DFT results

At the LDA level, rutile-structured TiO2 with 1 yttrium substituted for titanium and 1 interstitially incorporated hydrogen per 16 formula units (lowest arrangement found, stress-free, space group P1, the ideal rutile cell's axes a ≤ b, single domain at 0 K and fixed strain) (remark: the same calculation in r2SCAN+rVV10 missed its lab check; the rutile cell can't hold a distortion that may lower it; the cell is polar, so this may be a frozen ferroelectric's response; undoped rutile TiO2 comes out much too soft) shows a large-signal permittivity along c over ±1 MV/cm of 230, a field-induced polarisation along c at 1 MV/cm, stiffer sense of 16.15 μC cm⁻², a stored energy density U for a 1 MV/cm field in the less polarizable sense of the c axis of 7.38 J/cm³, a P(1 MV/cm) − P(0) along c in the softer sense of 24.44 μC cm⁻² and a U_stored (E = 1 MV/cm, E ∥ c, softer polarity) of 10.97 J/cm³. At the LDA level, Si-doped rutile TiO2 (4 Si replacing Ti in 8 formula units) (one quasi-random cell, stress-free, space group Cm, the ideal rutile cell's axes a ≤ b, single domain at 0 K and fixed strain) (remark: the same calculation in r2SCAN+rVV10 missed its lab check; the cell is polar, so this may be a frozen ferroelectric's response; undoped rutile TiO2 comes out much too soft) shows a ΔD/(ε0 ΔE) along b between E = ±1 MV/cm of 32.1, a field-induced polarization at 1 MV/cm along the b axis, for the stiffer field polarity of 2.73 μC cm⁻², an energy stored per unit volume in a 1 MV/cm field along the stiffer of the ±b directions of 1.36 J/cm³, a field-induced polarization at 1 MV/cm along b in the softer sense of 2.77 μC cm⁻² and a charged energy density for a b-axis field of 1 MV/cm with the dielectrically softer polarity of 1.38 J/cm³. According to PBEsol, Sr4Ti3O10 in the Ruddlesden-Popper structure with 1 substitutional Hf on the Ti sublattice per 2-formula-unit cell (stress-free, space group C2/m, the ideal Ruddlesden-Popper cell's axes a ≤ b, single domain at 0 K and fixed strain) (remark: the same calculation in r2SCAN+rVV10 missed its lab check) has a ΔD/(ε0 ΔE) along b between E = ±1 MV/cm of 132, an induced dipole moment per unit volume along b in a 1 MV/cm field of 11.64 μC cm⁻² and a charged energy density for a b-axis field of 1 MV/cm of 4.66 J/cm³. According to LDA, Si-doped rutile TiO2 (1 Si replacing Ti in 8 formula units) ((110) film at -2% biaxial strain, space group C2/m, the ideal rutile cell's axes a ≤ b, single domain at 0 K and fixed strain) (remark: the same calculation in r2SCAN+rVV10 missed its lab check; for one orientation of the dopants; undoped rutile TiO2 comes out much too soft) has a large-signal out-of-plane permittivity over ±1 MV/cm of 59.5, a P_ind normal to the film (E = 1 MV/cm) of 5.18 μC cm⁻² and an out-of-plane energy storage density at 1 MV/cm of 2.60 J/cm³. At the LDA level, TiO2 in the rutile structure with Mg on 1 of the Ti sites and 1 O site left vacant in 8 formula units (lowest arrangement found, (001) film at -2% biaxial strain, space group Cm, the ideal rutile cell's axes a ≤ b, single domain at 0 K and fixed strain) (remark: the same calculation in r2SCAN+rVV10 missed its lab check; the cell is polar, so this may be a frozen ferroelectric's response; undoped rutile TiO2 comes out much too soft) shows a large-signal out-of-plane permittivity over ±1 MV/cm of 73.1, a field-induced polarization perpendicular to the film at 1 MV/cm, for the stiffer field polarity of 6.26 μC cm⁻² and a stored energy density U (E = 1 MV/cm, out of plane, stiffer polarity) of 3.06 J/cm³. According to PBEsol, (In, Sb) co-doped rutile TiO2 with 2 In and 2 Sb on Ti sites in 8 formula units (lowest arrangement found, stress-free, space group Cm, the ideal rutile cell's axes a ≤ b, single domain at 0 K and fixed strain) (remark: the same calculation in r2SCAN+rVV10 missed its lab check; functionals disagree on whether it's polar; seems to include a switch that may be irreversible; the cell is polar, so this may be a frozen ferroelectric's response; undoped rutile TiO2 comes out much too soft) has a large-signal permittivity along c over ±1 MV/cm of 266, a field-induced polarisation along c at 1 MV/cm, stiffer sense of 8.61 μC cm⁻², a stored energy density U for a 1 MV/cm field in the less polarizable sense of the c axis of 2.94 J/cm³, a P(1 MV/cm) − P(0) along c in the softer sense of 38.38 μC cm⁻² and a U_stored (E = 1 MV/cm, E ∥ c, softer polarity) of 2.99 J/cm³. At the LDA level, the Ruddlesden-Popper form of Sr3Ti2O7 ((001) film at +3% biaxial strain, space group Cmc21, the ideal Ruddlesden-Popper cell's axes a ≤ b, single domain at 0 K and fixed strain) (remark: the same calculation in r2SCAN+rVV10 missed its lab check; the cell is polar, so this may be a frozen ferroelectric's response) shows a large-signal out-of-plane permittivity over ±1 MV/cm of 20.9, a P_ind normal to the film (E = 1 MV/cm) of 1.76 μC cm⁻² and an out-of-plane energy storage density at 1 MV/cm of 0.88 J/cm³. At the PBEsol level, the perovskite phase of BaZrO3 ((111) film at +2% biaxial strain, space group R-3c, pseudocubic axes a ≤ b ≤ c, single domain at 0 K and fixed strain) (remark: not checked against measurements) shows a large-signal out-of-plane permittivity over ±1 MV/cm of 61.9, a P_ind normal to the film (E = 1 MV/cm) of 5.39 μC cm⁻² and an out-of-plane energy storage density at 1 MV/cm of 2.68 J/cm³. At the PBEsol level, the Ruddlesden-Popper form of Ba3Ti2O7 ((001) film at +2% biaxial strain, space group Fmm2, the ideal Ruddlesden-Popper cell's axes a ≤ b, single domain at 0 K and fixed strain) (remark: the same calculation in r2SCAN+rVV10 missed its lab check; the cell is polar, so this may be a frozen ferroelectric's response) shows a large-signal out-of-plane permittivity over ±1 MV/cm of 24.3, a P_ind normal to the film (E = 1 MV/cm) of 2.06 μC cm⁻² and an out-of-plane energy storage density at 1 MV/cm of 1.03 J/cm³. At the LDA level, rutile TiO2 with 2 Sc for Ti and 1 O vacancy in 8 formula units (lowest arrangement found, (101) film clamped to the lattice of MoO2, space group P1, the ideal rutile cell's axes, single domain at 0 K and fixed strain) (remark: the same calculation in r2SCAN+rVV10 missed its lab check; undoped rutile TiO2 comes out much too soft) shows a large-signal out-of-plane permittivity over ±1 MV/cm of 36.3, a field-induced polarization perpendicular to the film at 1 MV/cm, for the stiffer field polarity of 3.12 μC cm⁻² and a stored energy density U (E = 1 MV/cm, out of plane, stiffer polarity) of 1.55 J/cm³. At the r2SCAN+rVV10 with PBEsol's Born charges and ε∞ level, rutile TiO2 with 1 Al for Ti and 1 interstitial H in 8 formula units (lowest arrangement found, (110) film clamped to the lattice of IrO2, space group P1, the ideal rutile cell's axes a ≤ b, single domain at 0 K and fixed strain) (remark: this method missed its lab check; the cell is polar, so this may be a frozen ferroelectric's response; undoped rutile TiO2 comes out much too soft) shows a large-signal out-of-plane permittivity over ±1 MV/cm of 91.6, a field-induced polarization perpendicular to the film at 1 MV/cm, for the stiffer field polarity of 7.33 μC cm⁻² and a stored energy density U (E = 1 MV/cm, out of plane, stiffer polarity) of 3.56 J/cm³. According to r2SCAN+rVV10 with PBEsol's Born charges and ε∞, the Ruddlesden-Popper form of Ca2ZrO4 ((001) film at -2% biaxial strain, space group Pbca, the ideal Ruddlesden-Popper cell's axes a ≤ b, single domain at 0 K and fixed strain) (remark: not checked against measurements) has a large-signal out-of-plane permittivity over ±1 MV/cm of 15.9, a P_ind normal to the film (E = 1 MV/cm) of 1.32 μC cm⁻² and an out-of-plane energy storage density at 1 MV/cm of 0.66 J/cm³. At the PBEsol level, Hf-doped SrTiO3 perovskite (1 Hf replacing Ti per 4 f.u.) ((110) film at 0% biaxial strain, space group P1, pseudocubic axes a ≤ b, single domain at 0 K and fixed strain) (remark: the same calculation in r2SCAN+rVV10 missed its lab check; for one orientation of the dopants; seems to include a switch that may be irreversible; the cell is polar, so this may be a frozen ferroelectric's response; omits the quantum motion that keeps real SrTiO3 non-polar) shows a large-signal out-of-plane permittivity over ±1 MV/cm of 232, a field-induced polarization perpendicular to the film at 1 MV/cm, for the stiffer field polarity of 5.88 μC cm⁻² and a stored energy density U (E = 1 MV/cm, out of plane, stiffer polarity) of 2.75 J/cm³. According to LDA, perovskite-type SrTiO3 with 1 Sr atom and 1 O atom removed from a cell of 4 formula units (lowest arrangement found, stress-free, space group Cm, pseudocubic axes a ≤ b ≤ c, single domain at 0 K and fixed strain) (remark: the same calculation in r2SCAN+rVV10 missed its lab check; functionals disagree on whether it's polar; the cell is polar, so this may be a frozen ferroelectric's response; omits the quantum motion that keeps real SrTiO3 non-polar) has a large-signal permittivity along c over ±1 MV/cm of 97.5, a field-induced polarization at 1 MV/cm along the c axis of 8.54 μC cm⁻² and a stored energy density ∫E dP from 0 to 1 MV/cm along c of 2.78 J/cm³. According to r2SCAN+rVV10 with PBEsol's Born charges and ε∞, perovskite BaTiO3 with 4 Sn for Ti in 8 formula units (one quasi-random cell, stress-free, space group Cc, pseudocubic axes a ≤ b ≤ c, single domain at 0 K and fixed strain) (remark: this method missed its lab check) has an effective dielectric constant along the a axis over a ±1 MV/cm field range of 29.1, an induced polarization P_ind (1 MV/cm, E ∥ a, stiffer sense) of 2.42 μC cm⁻², an energy storage density at 1 MV/cm along the a axis, in the stiffer sense of 1.20 J/cm³, an induced polarization P_ind (1 MV/cm, E ∥ a, softer sense) of 2.55 μC cm⁻² and a stored energy density at 1 MV/cm along a (softer field polarity) of 1.28 J/cm³. According to PBEsol, anatase-type TiO2 ((001) film strained 50% of the way to the lattice of LaNiO3, space group I41/amd, the ideal anatase cell's axes a ≤ b, single domain at 0 K and fixed strain) (remark: the same calculation in r2SCAN+rVV10 missed its lab check) has a large-signal out-of-plane permittivity over ±1 MV/cm of 29.5, a P_ind normal to the film (E = 1 MV/cm) of 2.52 μC cm⁻² and an out-of-plane energy storage density at 1 MV/cm of 1.26 J/cm³. According to PBEsol, the Ruddlesden-Popper form of Sr2HfO4 ((001) film at +2% biaxial strain, space group P42/ncm, the ideal Ruddlesden-Popper cell's axes a ≤ b, single domain at 0 K and fixed strain) (remark: not checked against measurements) has a large-signal out-of-plane permittivity over ±1 MV/cm of 13.4, a P_ind normal to the film (E = 1 MV/cm) of 1.10 μC cm⁻² and an out-of-plane energy storage density at 1 MV/cm of 0.55 J/cm³. According to LDA, rutile TiO2 ((100) film strained 25% of the way to the lattice of MoO2, space group Pnnm, the ideal rutile cell's axes, single domain at 0 K and fixed strain) (remark: the same calculation in r2SCAN+rVV10 missed its lab check; undoped rutile TiO2 comes out much too soft) has a large-signal out-of-plane permittivity over ±1 MV/cm of 144, a P_ind normal to the film (E = 1 MV/cm) of 12.69 μC cm⁻² and an out-of-plane energy storage density at 1 MV/cm of 6.08 J/cm³. According to r2SCAN+rVV10 with PBEsol's Born charges and ε∞, the perovskite phase of CaZrO3 ((001) film at +3% biaxial strain, space group Cc, pseudocubic axes a ≤ b, single domain at 0 K and fixed strain) (remark: not checked against measurements) has a large-signal out-of-plane permittivity over ±1 MV/cm of 21.0, a field-induced polarization perpendicular to the film at 1 MV/cm, for the stiffer field polarity of 1.76 μC cm⁻² and a stored energy density U (E = 1 MV/cm, out of plane, stiffer polarity) of 0.88 J/cm³. According to r2SCAN+rVV10 with PBEsol's Born charges and ε∞, TiO2 in the rutile structure with Y on 2 of the Ti sites and 1 O site left vacant in 8 formula units (lowest arrangement found, (001) film at -2% biaxial strain, space group Imm2, the ideal rutile cell's axes a ≤ b, single domain at 0 K and fixed strain) (remark: this method missed its lab check; undoped rutile TiO2 comes out much too soft) has a large-signal out-of-plane permittivity over ±1 MV/cm of 55.2, a P_ind normal to the film (E = 1 MV/cm) of 4.80 μC cm⁻² and an out-of-plane energy storage density at 1 MV/cm of 2.39 J/cm³. At the LDA level, anatase-phase TiO2 in which 1 Sc and 1 V replace Ti atoms in a cell of 16 formula units (lowest arrangement found, stress-free, space group P1, the ideal anatase cell's axes a ≤ b, single domain at 0 K and fixed strain) (remark: the same calculation in r2SCAN+rVV10 missed its lab check; the cell is polar, so this may be a frozen ferroelectric's response) shows an effective dielectric constant along the a axis over a ±1 MV/cm field range of 54.2, an induced polarization P_ind (1 MV/cm, E ∥ a, stiffer sense) of 4.61 μC cm⁻², an energy storage density at 1 MV/cm along the a axis, in the stiffer sense of 2.28 J/cm³, an induced polarization P_ind (1 MV/cm, E ∥ a, softer sense) of 4.82 μC cm⁻² and a stored energy density at 1 MV/cm along a (softer field polarity) of 2.42 J/cm³. At the LDA level, perovskite KNbO3 ((001) film at +1% biaxial strain, space group Amm2, pseudocubic axes a ≤ b, single domain at 0 K and fixed strain) (remark: the same calculation in r2SCAN+rVV10 missed its lab check; the cell is polar, so this may be a frozen ferroelectric's response) shows a large-signal out-of-plane permittivity over ±1 MV/cm of 140, a P_ind normal to the film (E = 1 MV/cm) of 12.31 μC cm⁻² and an out-of-plane energy storage density at 1 MV/cm of 5.14 J/cm³. According to PBEsol, BaTiO3 perovskite (1 Ti_Ba + 1 Ba vacancy per 8 f.u.) (lowest arrangement found, stress-free, space group Pm, pseudocubic axes a ≤ b ≤ c, single domain at 0 K and fixed strain) (remark: the same calculation in r2SCAN+rVV10 missed its lab check; the cell is polar, so this may be a frozen ferroelectric's response) has an effective dielectric constant along the a axis over a ±1 MV/cm field range of 58.0, an induced dipole moment per unit volume along a at 1 MV/cm of 5.05 μC cm⁻² and an energy storage density at 1 MV/cm along the a axis of 2.18 J/cm³. At the r2SCAN+rVV10 with PBEsol's Born charges and ε∞ level, anatase TiO2 with 1 Er for Ti and 1 Ta for Ti in 8 formula units (lowest arrangement found, stress-free, space group P1, the ideal anatase cell's axes a ≤ b, single domain at 0 K and fixed strain) (remark: this method missed its lab check; seems to include a switch that may be irreversible; the cell is polar, so this may be a frozen ferroelectric's response) shows a ΔD/(ε0 ΔE) along b between E = ±1 MV/cm of 92.5, a field-induced polarization at 1 MV/cm along the b axis, for the stiffer field polarity of 5.04 μC cm⁻², an energy stored per unit volume in a 1 MV/cm field along the stiffer of the ±b directions of 2.40 J/cm³, a field-induced polarization at 1 MV/cm along b in the softer sense of 11.17 μC cm⁻² and a charged energy density for a b-axis field of 1 MV/cm with the dielectrically softer polarity of 2.45 J/cm³. At the PBEsol level, Zr-doped BaTiO3 perovskite (1 Zr replacing Ti per 8 f.u.) (stress-free, space group R3m, pseudocubic axes a ≤ b ≤ c, single domain at 0 K and fixed strain) (remark: the same calculation in r2SCAN+rVV10 missed its lab check; the cell is polar, so this may be a frozen ferroelectric's response) shows a large-signal permittivity along c over ±1 MV/cm of 46.8, a field-induced polarisation along c at 1 MV/cm, stiffer sense of 3.59 μC cm⁻², a stored energy density U for a 1 MV/cm field in the less polarizable sense of the c axis of 1.75 J/cm³, a P(1 MV/cm) − P(0) along c in the softer sense of 4.52 μC cm⁻² and a U_stored (E = 1 MV/cm, E ∥ c, softer polarity) of 2.38 J/cm³. At the LDA level, anatase-type TiO2 containing 1 oxygen vacancy and 1 Ti-site Pb for every 16 formula units (lowest arrangement found, stress-free, space group Pm, the ideal anatase cell's axes a ≤ b, single domain at 0 K and fixed strain) (remark: the same calculation in r2SCAN+rVV10 missed its lab check) shows a ΔD/(ε0 ΔE) along b between E = ±1 MV/cm of 61.7, an induced dipole moment per unit volume along b in a 1 MV/cm field of 5.37 μC cm⁻² and a charged energy density for a b-axis field of 1 MV/cm of 2.54 J/cm³. At the r2SCAN+rVV10 with PBEsol's Born charges and ε∞ level, Ruddlesden-Popper Ba2HfO4 ((001) film at -2% biaxial strain, space group I4/mmm, the ideal Ruddlesden-Popper cell's axes a ≤ b, single domain at 0 K and fixed strain) (remark: not checked against measurements) shows a large-signal out-of-plane permittivity over ±1 MV/cm of 20.3, a P_ind normal to the film (E = 1 MV/cm) of 1.71 μC cm⁻² and an out-of-plane energy storage density at 1 MV/cm of 0.85 J/cm³. According to PBEsol, Zr-doped CaTiO3 perovskite (2 Zr replacing Ti per 8 f.u.) (one quasi-random cell, stress-free, space group P1, pseudocubic axes a ≤ b ≤ c, single domain at 0 K and fixed strain) (remark: the same calculation in r2SCAN+rVV10 missed its lab check; functionals give different space groups; seems to include a switch that may be irreversible; the cell is polar, so this may be a frozen ferroelectric's response; r2SCAN+rVV10 overestimates undoped CaTiO3's permittivity) has an effective dielectric constant along the a axis over a ±1 MV/cm field range of 134, an induced polarization P_ind (1 MV/cm, E ∥ a, stiffer sense) of 8.88 μC cm⁻², an energy storage density at 1 MV/cm along the a axis, in the stiffer sense of 3.28 J/cm³, an induced polarization P_ind (1 MV/cm, E ∥ a, softer sense) of 14.66 μC cm⁻² and a stored energy density at 1 MV/cm along a (softer field polarity) of 3.25 J/cm³. According to r2SCAN+rVV10 with PBEsol's Born charges and ε∞, perovskite KTaO3 (stress-free, space group Pm-3m, pseudocubic axes a ≤ b ≤ c, single domain at 0 K and fixed strain) (remark: this method missed its lab check; the soft mode is very sensitive to the pseudopotentials) has a large-signal permittivity along c over ±1 MV/cm of 136, a field-induced polarization at 1 MV/cm along the c axis of 11.92 μC cm⁻² and a stored energy density ∫E dP from 0 to 1 MV/cm along c of 4.73 J/cm³. At the r2SCAN+rVV10 with PBEsol's Born charges and ε∞ level, a (100) superlattice of rutile TiO2 and GeO2 (2 and 1 cation planes in turn, stress-free, space group Pnnm, the ideal rutile cell's axes, single domain at 0 K and fixed strain) (remark: this method missed its lab check; undoped rutile TiO2 comes out much too soft) shows a dielectric constant perpendicular to the layers from a finite difference between ±1 MV/cm of 36.0, a change in cross-plane polarization from 0 to 1 MV/cm of 3.10 μC cm⁻² and a stored energy density U at 1 MV/cm along the stacking direction of 1.55 J/cm³. According to r2SCAN+rVV10 with PBEsol's Born charges and ε∞, perovskite SrZrO3 ((001) film at +2% biaxial strain, space group Pnma, pseudocubic axes a ≤ b, single domain at 0 K and fixed strain) (remark: not checked against measurements) has a large-signal out-of-plane permittivity over ±1 MV/cm of 32.0, a P_ind normal to the film (E = 1 MV/cm) of 2.74 μC cm⁻² and an out-of-plane energy storage density at 1 MV/cm of 1.38 J/cm³. According to PBEsol, rutile TiO2 with 1 Mg for Ti and 2 F for O in 8 formula units (lowest arrangement found, stress-free, space group C2/m, the ideal rutile cell's axes a ≤ b, single domain at 0 K and fixed strain) (remark: the same calculation in r2SCAN+rVV10 missed its lab check; undoped rutile TiO2 comes out much too soft) has a ΔD/(ε0 ΔE) along b between E = ±1 MV/cm of 122, an induced dipole moment per unit volume along b in a 1 MV/cm field of 10.75 μC cm⁻² and a charged energy density for a b-axis field of 1 MV/cm of 4.09 J/cm³.